DFT results

When one impact of a neutral 25 eV Ar atom on pristine amorphous Al2O3 surface (0 K slab, normal-incidence trajectory whose line lies 0.79 Å from O 0.6 Å under the top and 0.88 Å from Al 1.2 Å under the top) is calculated with r2SCAN molecular dynamics (remark: not checked against measurements; one trajectory, not a mean; a learned potential made the glass), the count of broken slab bonds among the remaining atoms after relaxation is 5 and the number of bonds newly made in the slab between the atoms left, after relaxation is 7.

We ran r2SCAN molecular dynamics on one impact of a neutral 25 eV H atom on adsorbate-free TiN(100) (incident along the normal, aimed at a point 0.1 Å from the highest Ti atom, on a line that passes 0.10 Å from Ti 0.2 Å below the top and 0.10 Å from N 2.2 Å below the top, slab at 0 K) (remark: not checked against measurements; the pseudopotentials make the closest collision's repulsion too high; one trajectory, not a mean; leaves out the loss to the electrons, which may be larger) and found that its number of target bonds broken and not re-formed is 0.00.

When one impact of a neutral 5 eV Cl atom on rearranged form of amorphous Si3N4 with NH2 and NH (incident along the normal, on a line that passes 1.12 Å from N 4.2 Å below the top and 0.41 Å from Si 5.2 Å below the top, slab at 0 K) is calculated with r2SCAN molecular dynamics (remark: not checked against measurements; an atom too slow to escape was removed all the same; one trajectory, not a mean; a learned potential made the glass), the number of target bonds broken and not re-formed is 0.00.

We ran r2SCAN molecular dynamics on one impact of a neutral 25 eV Ar atom on bare Al(111) (incident along the normal, aimed at a point 0.1 Å from the highest Al atom, on a line that passes 0.10 Å from Al at the top and 1.54 Å from Al 2.5 Å below the top, slab at 0 K) (remark: not checked against measurements; one trajectory, not a mean) and found that its count of broken slab bonds among the remaining atoms after relaxation is 19 and its number of bonds newly made in the slab between the atoms left, after relaxation is 5.

We ran r2SCAN molecular dynamics on one impact of a neutral 25 eV Ar atom on bare Cu(110) (incident along the normal, on a line that passes 1.25 Å from Cu at the top and 1.01 Å from Cu 1.1 Å below the top, slab at 0 K) (remark: not checked against measurements; one trajectory, not a mean) and found that its count of broken slab bonds among the remaining atoms after relaxation is 4 and its number of bonds newly made in the slab between the atoms left, after relaxation is 2.